{"formula": "ordered Cs0.25Rb0.75Hg", "sg": "P1, triclinic", "xc": "r²SCAN", "density of states within about 0.4 eV of the Fermi level [states/eV per atom]": 0.598, "energy of mixing from CsHg and RbHg in the P-1 structure [meV/atom]": 2.473}
{"formula": "Zn6S5Se(100) surface", "sg": "C2, monoclinic", "case": "5.7 Å thick film", "xc": "HSE12", "electron affinity [eV]": 3.04}
{"formula": "Co2Pt2Ni7", "sg": "C2/m, monoclinic", "xc": "EAM (force field)", "shear modulus (Hill average) [GPa]": 67.21, "Young's modulus (Hill average) [GPa]": 180.6, "Poisson's ratio (Hill average)": 0.343, "longitudinal speed of sound in a polycrystal [km/s]": 4.812, "transverse speed of sound in a polycrystal [km/s]": 2.352, "elastic Debye temperature [K]": 349.3}
{"formula": "HfV2O6", "sg": "C2/m", "case": "(110) surface, 9.7 Å film", "xc": "GGA-PBEsol", "computed band gap [eV]": 0.17}
{"formula": "Zr3SSe5", "sg": "P3m1, trigonal", "case": "neutral S vacancy (V_S), cell size N_atoms = 36", "xc": "N12", "remark": "doubtful: the moment doesn't fit the electron count, so bands are partly filled on this k-mesh", "net spin moment of the cell [μB]": 0.556, "largest spin moment on one atom [μB]": 0.057}
{"formula": "ordered GaP0.5As0.5", "sg": "Pmc21, orthorhombic", "case": "neutral P vacancy (V_P) (site 1 of 2), cell size N_atoms = 32", "xc": "HSE", "remark": "doubtful: a missing or small moment may come from starting with too little spin, or none", "computed gap between filled and empty levels [eV]": 0.000, "net spin moment of the cell [μB]": 0.000, "largest spin moment on one atom [μB]": 0.000}
{"formula": "CrPt7", "sg": "Fm-3m", "case": "Fe substituting for Pt (next to 12 Pt), 3.57% Fe", "xc": "HSE12", "density of states within about 0.4 eV of the Fermi level [states/eV per atom]": 0.491, "largest spin moment on one atom [μB]": 4.046}
{"formula": "BaMg2As2(100) surface", "sg": "I4/mmm, tetragonal", "case": "12.9 Å thick film", "xc": "PET-OMat-S (machine-learned potential)", "surface energy [J/m²]": 0.77}
{"formula": "Mg4La3", "sg": "I4/mmm, tetragonal", "xc": "GGA-PBEsol", "density of states within about 0.2 eV of the Fermi level [states/eV per atom]": 0.997}
{"formula": "Co2WSi2", "sg": "I4/mmm, tetragonal", "case": "substitutional Nb impurity at the W site (Nb_W), substituted fraction x = 1/5", "xc": "GGA-PBEsol", "substitution energy [eV]": -2.08}
{"formula": "Y3C2(11-20) surface", "sg": "R-3m, rhombohedral", "case": "5.4 Å thick film", "xc": "vdW-DF3-opt2", "density of states within about 0.2 eV of the Fermi level [states/eV per atom]": 0.502}
{"formula": "Ti4FeRh", "sg": "P4/mmm, tetragonal", "xc": "r²SCAN", "density of states within about 0.4 eV of the Fermi level [states/eV per atom]": 0.877}